First-principles data

crystal  space group  case  functional  result  expt.
monoclinic K2Te2O5  #14  at a temperature of 300 K  r²SCAN  single-grain lattice thermal conductivity κl (a axis, 100 nm grain) 0.91 W/(m K); κL along b in a single 100 nm grain 0.83 W/(m K); lattice thermal conductivity κL of an individual 100 nm crystallite along the c axis 1.3 W/(m K)  -
tetragonal Cs2HgF4 (cesium mercury fluoride)  #139  -  r²SCAN  largest ωLO among the polar modes 383 cm-1  -
rhombohedral Bi2TeSe2  #160  -  r2SCAN+rVV10  E_f -0.39 eV atom⁻¹  Bi2TeSe2 (R-3m): formation enthalpy = -128 kJ/mol
tetragonal TiW3 intermetallic  #123  -  r²SCAN  (1/ρ)(dρ/dT) at 300 K 0.37 % per K; 77 K resistivity 1.3 μΩ-cm; lowest 8 nm nanowire resistivity among the three axes at 300 K 17 μΩ-cm; 300 K current-weighted mean free path of conduction electrons 7.9 nm; Drude relaxation time at 300 K 10 fs; carrier thermal conductivity at 300 K according to the Wiedemann–Franz law 77 W/(m K)  -